Computed values

At the MACE-MPA-0 (machine-learned potential) level, calcite-type ScBO3 shows an elastic constant C44 of 64.82 GPa, a Poisson's ratio (Hill average) of 0.285, a longitudinal speed of sound in a polycrystal of 8.672 km/s, a transverse speed of sound in a polycrystal of 4.758 km/s and an elastic Debye temperature of 725.5 K.
At the MACE-MPA-0 (machine-learned potential) level, BaAu2PbO4 (C2/m, monoclinic) (remark: without LO-TO splitting) shows a highest zone-center phonon of 478 cm-1.
At the PBE+D3(BJ) level, a two-dimensional crystal of InS (P63/mmc, hexagonal) (1 layer) shows a mean distance to the nearest neighbour of 2.538 Å, a height between the outermost atoms of 5.198 Å and a lattice constant a of 3.875 Å.
At the rev-vdW-DF2 level, neutral Va_Te (next to 3 Nb) in NbMoTe4 (P-6m2, hexagonal) (24-atom cell, from the pure elements) shows a formation energy of 1.95 eV.